formula	space group	method	result
LaNiRhGaP	P4/nmm	r2SCAN meta-GGA	mean Bader basin volume (La) 19.6 Å³; mean Bader basin volume (Ni) 15.0 Å³; mean Bader basin volume (Rh) 16.6 Å³; mean Bader basin volume (Ga) 16.1 Å³; mean Bader basin volume (P) 16.2 Å³
CsCeCdS3	Cmcm, #63	r²SCAN+rVV10	mean Bader basin volume (Cs) 38.2 Å³; mean Bader basin volume (Ce) 20.3 Å³; mean Bader basin volume (Cd) 19.1 Å³; mean Bader basin volume (S) 34.0 Å³
Ti2Nb3B6	Cmmm, #65	r2SCAN meta-GGA	mean Bader basin volume (Ti) 9.3 Å³; mean Bader basin volume (Nb) 12.9 Å³; mean Bader basin volume (B) 9.6 Å³
K5CuO2Se	P4/mmm	r²SCAN+rVV10	mean Bader basin volume (K) 22.2 Å³; mean Bader basin volume (Cu) 30.6 Å³; mean Bader basin volume (O) 17.4 Å³; mean Bader basin volume (Se) 50.9 Å³
Sc7Ru2Se2	Imm2, #44	r2SCAN meta-GGA	mean Bader basin volume (Sc) 13.1 Å³; mean Bader basin volume (Ru) 35.5 Å³; mean Bader basin volume (Se) 29.4 Å³
Ca2ZnN	Cmcm	r2SCAN meta-GGA	mean Bader basin volume (Ca) 14.6 Å³; mean Bader basin volume (Zn) 31.2 Å³; mean Bader basin volume (N) 21.0 Å³
CeMoN3	Pnma	r2SCAN meta-GGA	mean Bader basin volume (Ce) 15.8 Å³; mean Bader basin volume (Mo) 9.5 Å³; mean Bader basin volume (N) 11.7 Å³
Mg3Zr4	P6_3/m, #176	r2SCAN meta-GGA	mean Bader basin volume (Mg) 10.0 Å³; mean Bader basin volume (Zr) 32.2 Å³
KAgP2O6	P2_1/c, #14	r2SCAN meta-GGA	mean Bader basin volume (K) 19.9 Å³; mean Bader basin volume (Ag) 21.0 Å³; mean Bader basin volume (P) 3.0 Å³; mean Bader basin volume (O) 16.3 Å³
MnPt5Ge	P4/mmm, #123	r2SCAN meta-GGA	mean Bader basin volume (Mn) 9.7 Å³; mean Bader basin volume (Pt) 17.8 Å³; mean Bader basin volume (Ge) 11.1 Å³
SrNi2Zn2	Fddd, #70	r2SCAN meta-GGA	mean Bader basin volume (Sr) 18.8 Å³; mean Bader basin volume (Ni) 17.4 Å³; mean Bader basin volume (Zn) 18.3 Å³
BaInSn4	Immm	r2SCAN meta-GGA	mean Bader basin volume (Ba) 28.8 Å³; mean Bader basin volume (In) 27.1 Å³; mean Bader basin volume (Sn) 32.6 Å³
Ti4CuAlN2	P-6m2, #187	r2SCAN meta-GGA	mean Bader basin volume (Ti) 9.9 Å³; mean Bader basin volume (Cu) 19.1 Å³; mean Bader basin volume (Al) 20.7 Å³; mean Bader basin volume (N) 11.1 Å³
Y6SiTe5	C2/m, #12	r²SCAN+rVV10	mean Bader basin volume (Y) 17.1 Å³; mean Bader basin volume (Si) 35.5 Å³; mean Bader basin volume (Te) 40.7 Å³
SnBi2Te	P4/nmm, #129	r²SCAN+rVV10	mean Bader basin volume (Sn) 26.7 Å³; mean Bader basin volume (Bi) 33.6 Å³; mean Bader basin volume (Te) 38.8 Å³
Ti5Ir4Pt	P4/mmm, #123	r2SCAN meta-GGA	mean Bader basin volume (Ti) 9.1 Å³; mean Bader basin volume (Ir) 20.7 Å³; mean Bader basin volume (Pt) 21.6 Å³
Cr4CP2	P-62m, #189	r2SCAN meta-GGA	mean Bader basin volume (Cr) 9.5 Å³; mean Bader basin volume (C) 10.6 Å³; mean Bader basin volume (P) 17.0 Å³
InBS2	R-3m, #166	r2SCAN meta-GGA	mean Bader basin volume (In) 29.1 Å³; mean Bader basin volume (B) 3.7 Å³; mean Bader basin volume (S) 25.4 Å³
CdNi2TeO6	R3, #146	r²SCAN+U	mean Bader basin volume (Cd) 13.8 Å³; mean Bader basin volume (Ni) 9.1 Å³; mean Bader basin volume (Te) 8.9 Å³; mean Bader basin volume (O) 12.0 Å³
KYCdSe3	Cmcm, #63	r²SCAN+rVV10	mean Bader basin volume (K) 22.0 Å³; mean Bader basin volume (Y) 15.3 Å³; mean Bader basin volume (Cd) 19.9 Å³; mean Bader basin volume (Se) 37.4 Å³
La2BiInO7	Imma, #74	r2SCAN meta-GGA	mean Bader basin volume (La) 18.4 Å³; mean Bader basin volume (Bi) 12.9 Å³; mean Bader basin volume (In) 12.2 Å³; mean Bader basin volume (O) 14.4 Å³
C12H30CdI10N6O6	P-1, #2	r²SCAN+rVV10	mean Bader basin volume (N) 17.4 Å³; mean Bader basin volume (H) 5.3 Å³; mean Bader basin volume (Cd) 14.5 Å³; mean Bader basin volume (C) 7.9 Å³; mean Bader basin volume (O) 16.3 Å³; mean Bader basin volume (I) 46.2 Å³
Ba4PbZr3O12	Im-3m, #229	r2SCAN meta-GGA	mean Bader basin volume (Ba) 22.8 Å³; mean Bader basin volume (Pb) 12.8 Å³; mean Bader basin volume (Zr) 9.9 Å³; mean Bader basin volume (O) 14.0 Å³
LaTc2C2	Fddd, #70	r2SCAN meta-GGA	mean Bader basin volume (La) 20.1 Å³; mean Bader basin volume (Tc) 14.8 Å³; mean Bader basin volume (C) 11.3 Å³
Y5BiSb4	Immm	r²SCAN+rVV10	mean Bader basin volume (Y) 16.9 Å³; mean Bader basin volume (Bi) 43.5 Å³; mean Bader basin volume (Sb) 42.6 Å³
BaAg7F12	Im-3	r2SCAN meta-GGA	mean Bader basin volume (Ag) 18.0 Å³; mean Bader basin volume (Ba) 22.4 Å³; mean Bader basin volume (F) 13.3 Å³
Tl2Ag2GeTe4	Fmm2	r²SCAN+rVV10	mean Bader basin volume (Tl) 29.5 Å³; mean Bader basin volume (Ag) 21.2 Å³; mean Bader basin volume (Ge) 19.2 Å³; mean Bader basin volume (Te) 36.5 Å³
ZrSi2	P6_222, #180	r2SCAN meta-GGA	mean Bader basin volume (Zr) 13.8 Å³; mean Bader basin volume (Si) 18.1 Å³
La2Pd3Al4Si	P-4m2, #115	r2SCAN meta-GGA	mean Bader basin volume (La) 22.0 Å³; mean Bader basin volume (Pd) 29.0 Å³; mean Bader basin volume (Al) 9.9 Å³; mean Bader basin volume (Si) 25.5 Å³
C18H14AuCl2PSe	P-1, #2	r²SCAN+rVV10	mean Bader basin volume (Au) 21.3 Å³; mean Bader basin volume (C) 11.5 Å³; mean Bader basin volume (P) 8.3 Å³; mean Bader basin volume (H) 6.4 Å³; mean Bader basin volume (Se) 31.7 Å³; mean Bader basin volume (Cl) 33.1 Å³
ScVO2(SeO3)2	P2_1/c, #14	r2SCAN meta-GGA	mean Bader basin volume (Sc) 8.4 Å³; mean Bader basin volume (V) 7.4 Å³; mean Bader basin volume (Se) 16.3 Å³; mean Bader basin volume (O) 15.5 Å³
SrIrSb2	Cmcm, #63	r²SCAN+rVV10	mean Bader basin volume (Sr) 19.9 Å³; mean Bader basin volume (Ir) 25.6 Å³; mean Bader basin volume (Sb) 28.7 Å³